Computed values

[r²SCAN+rVV10] neptunium tin fluoride NpSn₂F₈ [C2/m, No. 12]: mean Bader charge (Np) = 2.80 e, mean Bader charge (Sn) = 1.68 e, mean Bader charge (F) = -0.77 e